Simulation summary

| Compound | Symmetry | Case | Theory | Surface energy per unit area [J/m2] |
|---|---|---|---|---|
| La₂Ni₂Zn | Immm, No. 71 | (112)-oriented surface, NM calculation | DFT-r2SCAN | 0.9 |